Computed values

PBE+D3(BJ) predicts that the (11-20) face of ordered Ga0.25Al0.75P0.25As0.75 (#160) (t_film = 10.0 Å) (remark: doubtful: it includes the strain energy of another functional's geometry) has a surface energy of 0.99 J/m².
DFT (LDA) predicts that the (0001) face of β-silicon nitride (t_film = 5.8 Å) (remark: doubtful: it includes the strain energy of another functional's geometry) has a surface energy of 2.99 J/m². Measurements on Si3N4 (phase not stated) find a mean surface energy of 1.8 J/m² (clean powder surface).
PBE+D3(BJ) predicts that the (1 1 0) face of zincblende gallium bismuthide (#216) (t_film = 4.6 Å) (remark: doubtful: it includes the strain energy of another functional's geometry) has a surface energy of 0.44 J/m².
DFT-PBE predicts that the (11-20) face of wurtzite indium(III) antimonide (#186) (t_film = 4.5 Å) (remark: doubtful: it includes the strain energy of another functional's geometry) has a surface energy of 0.26 J/m².
SevenNet-l3i5 (machine-learned potential) gives the (0 1 0) face of příbramite (copper antimony diselenide) (t_film = 4.0 Å) a surface energy of 0.09 J/m².
DFT-PBE predicts that the (11-20) face of AlB2-type vanadium diboride (t_film = 7.5 Å) has a surface energy of 3.12 J/m².
DFT-PBEsol predicts that the (1 0 0) face of Ru2GaP (#4) (t_film = 9.5 Å) (remark: doubtful: it includes the strain energy of another functional's geometry) has a surface energy of 2.23 J/m².
PBE+D4 gives the (11-20) face of ordered InP0.5As0.5 (#160) (t_film = 8.6 Å) (remark: doubtful: it includes the strain energy of another functional's geometry) a surface energy of 0.69 J/m².